With r2SCAN+rVV10, we obtain for NiC6I2 (R-3m) a formation energy of -0.07 eV per atom.

Calculations on LiZnBO3 (P-1) with r2SCAN yield a magnetic moment of 0.00 μB per atom.